First-principles data

ScCoRuP2 (scandium cobalt ruthenium phosphide) (space group I-4m2) | DFT-r2SCAN | volume-normalised absorption cross-section of a small spherical particle in water over 400–700 nm: 16 μm²/μm³ | volume-normalised absorption cross-section of a small spherical particle in water over 700–1350 nm: 5.6 μm²/μm³
Np2SnF11 (neptunium tin fluoride) (space group Ibam) | r2SCAN+U | plasma frequency: 0.20 eV | v_F,rms: 0.27 ×10⁵ m/s | figure of merit ρ_0λ: 380 ×10⁻¹⁶ Ω m² | minimum plasma frequency: 0.10 eV | plasma frequency along the direction where it is highest: 0.25 eV | resistivity × MFP along the best axis: 261 ×10⁻¹⁶ Ω m²
La-Pd-Zn compound LaPd2Zn2 (space group I4/mmm) | DFT-r2SCAN | imaginary part of the dielectric constant due to interband transitions at 3 eV: 11 | imaginary part of the dielectric constant due to interband transitions at 5 eV: 5.6
TlCuTeSe3 (space group Cmcm) | r2SCAN+rVV10 | DOS at the Fermi level: 0.32 per eV per atom
CaZr2Ni9 (space group R-3m) | DFT-r2SCAN | volume per atom: 13 Å³/atom
Ba3InCmS6 (space group R-3c) | r2SCAN+rVV10 | shortest In–S bond length: 2.64 Å | nearest-neighbour distance d(Cm–S): 2.81 Å | shortest Ba–S bond length: 3.16 Å
Y-Sc-Al compound Y4ScAl5 (space group P4/mmm) | DFT-r2SCAN | R at λ = 450 nm: 58 % | R at λ = 550 nm: 61 % | R at λ = 633 nm: 62 % | R at λ = 650 nm: 62 %
Cs3GaS3 (cesium gallium sulfide) (space group C2/m) | DFT-HSE06 | theoretical bandgap: 3.8 eV